{"compound": "Mg-Ir-Au compound Mg3IrAu2", "space_group": "P4/mmm", "system": "(110) surface, 8.8 Å film", "method": "PET-OMat-S (machine-learned potential)", "surface energy γ [J m⁻²]": 1.12}
{"compound": "Ta-Nb-Mo-Mn compound TaNbMoMn", "space_group": "P4mm", "system": "(110) surface, 6.6 Å film", "method": "HISS", "remark": "doubtful: it includes the strain energy of another functional's geometry", "surface energy γ [J m⁻²]": 1.74}
{"compound": "Ce2O2S", "space_group": "P-3m1", "system": "(11-20) surface, 5.9 Å film", "method": "GGA-PBEsol", "surface energy γ [J m⁻²]": 1.12}
{"compound": "hafnium selenide (Hf2Se3)", "space_group": "C2/c", "system": "(010) surface, 11.1 Å film", "method": "HSE", "remark": "doubtful: it includes the strain energy of another functional's geometry", "surface energy γ [J m⁻²]": 0.58}
{"compound": "Ti-W-Ru compound Ti4WRu3", "space_group": "P4/mmm", "system": "(110) surface, 10.8 Å film", "method": "r2SCAN+rVV10", "surface energy γ [J m⁻²]": 3.15}
{"compound": "NbMo2", "space_group": "P-3m1", "system": "(10-10) surface, 7.8 Å film", "method": "DFT-LDA", "remark": "doubtful: it includes the strain energy of another functional's geometry", "surface energy γ [J m⁻²]": 3.43}
{"compound": "hafnium zirconium nitride (Hf5Zr2N2)", "space_group": "C2/m", "system": "(010) surface, 8.8 Å film", "method": "PET-OMat-S (machine-learned potential)", "surface energy γ [J m⁻²]": 1.46}
{"compound": "CsBiSTe", "space_group": "R3m", "system": "(11-20) surface, 13.0 Å film", "method": "HSE", "surface energy γ [J m⁻²]": 0.15}